Computed values

compound  case  functional  remark  center–ligand internuclear distance R(Nb–F) [angstrom]  Nb–N distance [angstrom]  smallest fluorine–niobium–fluorine angle [deg]  maximum F-Nb-F angle [deg]  min ∠F-Nb-N [deg]  ∠(F–Nb–N)_max [deg]
gaseous NbF4(NHtBu)⁺  doublet, cation of: (tert-butylamido)tetrafluoroniobium  ωB97X-D3(BJ)  the ion is at best metastable  1.810  2.242  95  119  81  176